Simulation summary

## MgZr2Pt9 [P4/mmm], +2% biaxial strain in the (110) plane
EAM (force field) results
volume: 17 Å³/atom

## Zn4Cu2La3 [C2/m], [100]–[010] shear strain: +2.4%
AM05 results
theoretical band gap: 0.0 eV

## AlMnB [C2/m], under biaxial strain of +1.2% in the (001) plane
HSE06 results
theoretical smallest direct gap: 1.187 eV
energy relative to the unstrained cell: 3.541 meV/atom
mean in-plane stress, positive in tension: 4.581 GPa

## Sn2S3Se [P1]
r²SCAN+rVV10 results
theoretical band gap: 1.2 eV

## CsRb3Ir2Sb4 [Amm2]
LDA results
remark: doubtful: the gap is so narrow that the bands may be crossed or inverted
theoretical smallest direct gap: 0.275 eV

## CaHgPH [P63mc]
SevenNet-l3i5 (machine-learned potential) results
bulk modulus: 61 GPa

## D03-ordered AlFe3, +2% (111) biaxial strain, out-of-plane dimension fixed
WC results
magnetic moment: 1.5 μB/atom
measured: unstrained AlFe3 (Fm-3m): saturation moment per atom = 1.3 μB

## Bi4Zr4Cd3Mg [Amm2]
PET-OMat-S (machine-learned potential) results
volume: 26 Å³/atom